Q: What does DFT (PBE) give for B2 Ca5 Pt9 (space group R-3m)?
A: The magnetic moment per atom is 0.00 μB/atom.

Task: estimate the DFT (PBE) result for B4 Os3 Sc1 (space group Cmcm).
Answer: density ρ 12.68 g/cc, E_hull (compound itself excluded from the hull) 8 meV per atom, cohesive energy of the solid 7.24 eV/atom and total density of states (TDOS) at EF 0.22 per eV per atom

Q: What does DFT (PBE) give for Hg2 O12 Ti5 (space group C2)?
A: The ΔEf is -2.36 eV/atom.

Task: estimate the DFT (r2SCAN) result for Cr1 Fe1 Sc1 Si2 (space group P4_2/mmc).
Answer: ΔEf -0.48 eV/atom

Task: estimate the DFT (PBE) result for LiCuAl2 (space group Cmcm).
Answer: ΔEf -0.20 eV/atom

Q: What does QSGW with the vertex give for barium hydride iodide (BaHI) (space group P4/nmm)?
A: The vertex-corrected QSGW band gap is 4.60 eV and the lowest direct QP bandgap (QSGW incl. vertex correction) is 4.60 eV.

Q: What does r2SCAN+rVV10 give for ThTe2 (space group R-3m)?
A: The ΔEf is -1.34 eV/atom.

Task: estimate the DFT (r2SCAN) result for Al4 Er1 Ni1 (space group Cmcm) (remark: 4f moments left out).
Answer: magnetic moment per atom 0.00 μB/atom